Simulation summary

| Crystal | Space group | System | Method | Result |
|---|---|---|---|---|
| Y3Rh2Cd3 | P-62m | - | r2SCAN+rVV10 | r2SCAN+rVV10 work of adhesion W_ad with Mg(0001) 1.82 J m-2; wetting ratio W_ad/2γ with Mg(0001) (r²SCAN+rVV10) 1.284 |
| AsGa2Sb | I-42d | - | r2SCAN+rVV10 | r2SCAN+rVV10 work of adhesion W_ad with Mg(0001) 1.05 J m-2; Mg(0001) interface energy σ_int from r2SCAN+rVV10 0.41 J m-2; wetting ratio W_ad/2γ with Mg(0001) (r²SCAN+rVV10) 0.741 |
| NaNi4Zn8 | I4/mmm | partner: Mg(0001), face: (1 1 0) | r2SCAN+rVV10 | r2SCAN+rVV10 work of adhesion W_ad with Mg(0001) 1.76 J m-2; wetting ratio W_ad/2γ with Mg(0001) (r²SCAN+rVV10) 1.245 |
| zinc-blende MgS | - | partner: Mg(0001) | r2SCAN+rVV10 | r2SCAN+rVV10 work of adhesion W_ad with Mg(0001) 0.58 J m-2; wetting ratio W_ad/2γ with Mg(0001) (r²SCAN+rVV10) 0.412; Mg(0001) interface energy σ_int from r2SCAN+rVV10 0.90 J m-2 |
| Ga2GeTe | I-42d | - | r2SCAN+rVV10 | r2SCAN+rVV10 work of adhesion W_ad with Mg(0001) 1.05 J m-2; Mg(0001) interface energy σ_int from r2SCAN+rVV10 0.38 J m-2; wetting ratio W_ad/2γ with Mg(0001) (r²SCAN+rVV10) 0.743 |
| V | Im-3m | partner: Mg(0001), face: (1 1 0) | r2SCAN+rVV10 | r2SCAN+rVV10 work of adhesion W_ad with Mg(0001) 2.73 J m-2; wetting ratio W_ad/2γ with Mg(0001) (r²SCAN+rVV10) 1.928; Mg(0001) interface energy σ_int from r2SCAN+rVV10 0.90 J m-2 |
| GeSbZr | P4/nmm | - | r2SCAN+rVV10 | r2SCAN+rVV10 work of adhesion W_ad with Mg(0001) 1.81 J m-2; Mg(0001) interface energy σ_int from r2SCAN+rVV10 -0.02 J m-2; wetting ratio W_ad/2γ with Mg(0001) (r²SCAN+rVV10) 1.276 |
| Al3CuEr2 | R-3m | - | r2SCAN+rVV10 | r2SCAN+rVV10 work of adhesion W_ad with Mg(0001) 1.90 J m-2; wetting ratio W_ad/2γ with Mg(0001) (r²SCAN+rVV10) 1.34 |